First-principles data

Crystal & Space group & System & Functional & Remark & Result \\
\hline
baddeleyite-type hafnia & - & carbon in an interstitial position ($\mathrm{C_{i}}$), most stable geometry for each charge state & HSE06 hybrid DFT & the supercell may bias an open shell's anisotropy; not checked against measurements & lowest principal value of the elastic dipole tensor for q = +1, E$_F$ = E$_{VBM}$ (positive = expansive) 1.2 eV; middle of the three eigenvalues of the elastic dipole P, charge state q = +1, Fermi level pinned at the VBM, P > 0 for expansion 6.1 eV; maximum eigenvalue of the elastic dipole tensor P$_{ij}$ for q = +1 and E$_F$ = E$_{VBM}$ (positive = expansive) 11.2 eV \\
aluminum nitride (AlN) & - & oxygen-silicon pair ($\mathrm{O_{N}}$–$\mathrm{Si_{Al}}$), most stable geometry for each charge state & HSE06 hybrid DFT & the pair may not be bound; not checked against measurements & lowest principal value of the elastic dipole tensor for q = +2, E$_F$ = E$_{VBM}$ (positive = expansive) -10.6 eV; middle of the three eigenvalues of the elastic dipole P, charge state q = +2, Fermi level pinned at the VBM, P > 0 for expansion -10.6 eV; maximum eigenvalue of the elastic dipole tensor P$_{ij}$ for q = +2 and E$_F$ = E$_{VBM}$ (positive = expansive) 7.5 eV \\
4H-silicon carbide & - & iridium in an interstitial position ($\mathrm{Ir_{i}}$), most stable geometry for each charge state & r2SCAN meta-GGA & not checked against measurements & P$_{min}$ (q = 0), lowest principal value of the elastic dipole tensor P$_{ij}$ (P > 0 for expansion) 25.2 eV; intermediate eigenvalue of the elastic dipole tensor in charge state 0 (positive for lattice expansion) 28.5 eV; maximum eigenvalue of the elastic dipole tensor P$_{ij}$ for q = 0 (positive = expansive) 38.0 eV \\
c-indium(III) oxide & - & helium in an interstitial position ($\mathrm{He_{i}}$), most stable configuration on the diffusion path & HSE06 hybrid DFT & not checked against measurements & P$_{min}$ (q = 0), lowest principal value of the elastic dipole tensor P$_{ij}$ (P > 0 for expansion) 1.2 eV; intermediate eigenvalue of the elastic dipole tensor in charge state 0 (positive for lattice expansion) 3.3 eV; maximum eigenvalue of the elastic dipole tensor P$_{ij}$ for q = 0 (positive = expansive) 3.3 eV \\
corundum (aluminum oxide) & - & germanium-for-aluminum substitution ($\mathrm{Ge_{Al}}$), most stable geometry for each charge state & DD-r2SCAN & not checked against measurements & lowest principal value of the elastic dipole tensor for q = +1, E$_F$ = E$_{VBM}$ (positive = expansive) -0.4 eV; middle of the three eigenvalues of the elastic dipole P, charge state q = +1, Fermi level pinned at the VBM, P > 0 for expansion -0.4 eV; maximum eigenvalue of the elastic dipole tensor P$_{ij}$ for q = +1 and E$_F$ = E$_{VBM}$ (positive = expansive) 7.6 eV \\
IGZO (InGaZnO$_4$) & P2/m & hafnium-vacancy pair ($\mathrm{Hf_{In}}$–$\mathrm{V_{Ga}}$), cation-ordered structure, lowest-energy configuration for each charge state & HSE06 hybrid DFT & the supercell may bias an open shell's anisotropy; not checked against measurements & lowest principal value of the elastic dipole tensor for q = -1, E$_F$ = E$_{VBM}$ (positive = expansive) 0.0 eV; middle of the three eigenvalues of the elastic dipole P, charge state q = -1, Fermi level pinned at the VBM, P > 0 for expansion 4.5 eV; maximum eigenvalue of the elastic dipole tensor P$_{ij}$ for q = -1 and E$_F$ = E$_{VBM}$ (positive = expansive) 9.1 eV \\
β-gallium(III) oxide & - & rhenium-for-gallium substitution ($\mathrm{Re_{Ga}}$), most stable geometry for each charge state & HSE06 hybrid DFT & the supercell may bias an open shell's anisotropy; not checked against measurements & lowest principal value of the elastic dipole tensor for q = +1, E$_F$ = E$_{VBM}$ (positive = expansive) 3.6 eV; middle of the three eigenvalues of the elastic dipole P, charge state q = +1, Fermi level pinned at the VBM, P > 0 for expansion 5.8 eV; maximum eigenvalue of the elastic dipole tensor P$_{ij}$ for q = +1 and E$_F$ = E$_{VBM}$ (positive = expansive) 6.8 eV \\
silicon (Si) & - & tantalum in an interstitial position ($\mathrm{Ta_{i}}$), most stable geometry for each charge state & r2SCAN meta-GGA & the spin is unsure & lowest principal value of the elastic dipole tensor for q = +1, E$_F$ = E$_{VBM}$ (positive = expansive) 5.2 eV; middle of the three eigenvalues of the elastic dipole P, charge state q = +1, Fermi level pinned at the VBM, P > 0 for expansion 5.2 eV; maximum eigenvalue of the elastic dipole tensor P$_{ij}$ for q = +1 and E$_F$ = E$_{VBM}$ (positive = expansive) 5.5 eV \\
gallium nitride (GaN) & - & phosphorus-nitrogen pair ($\mathrm{P_{N}}$–$\mathrm{N_{i}}$), most stable geometry for each charge state & r2SCAN meta-GGA & not checked against measurements & lowest principal value of the elastic dipole tensor for q = +1, E$_F$ = E$_{VBM}$ (positive = expansive) 11.3 eV; middle of the three eigenvalues of the elastic dipole P, charge state q = +1, Fermi level pinned at the VBM, P > 0 for expansion 21.1 eV; maximum eigenvalue of the elastic dipole tensor P$_{ij}$ for q = +1 and E$_F$ = E$_{VBM}$ (positive = expansive) 36.6 eV \\
Si2N2O & Cmc21 & F on O's site next to O on N's site, in its lowest form at each charge & r2SCAN meta-GGA & not checked against measurements & lowest principal value of the elastic dipole tensor for q = -2, E$_F$ = E$_{VBM}$ (positive = expansive) -11.7 eV; middle of the three eigenvalues of the elastic dipole P, charge state q = -2, Fermi level pinned at the VBM, P > 0 for expansion 11.8 eV; maximum eigenvalue of the elastic dipole tensor P$_{ij}$ for q = -2 and E$_F$ = E$_{VBM}$ (positive = expansive) 21.7 eV \\
beta-Si3N4 & P63/m & C on Si's site next to P on Si's site, in its lowest form at each charge & DD-r2SCAN & the supercell may bias an open shell's anisotropy; not checked against measurements & P$_{min}$ (q = 0), lowest principal value of the elastic dipole tensor P$_{ij}$ (P > 0 for expansion) -19.8 eV; intermediate eigenvalue of the elastic dipole tensor in charge state 0 (positive for lattice expansion) -16.1 eV; maximum eigenvalue of the elastic dipole tensor P$_{ij}$ for q = 0 (positive = expansive) 0.7 eV \\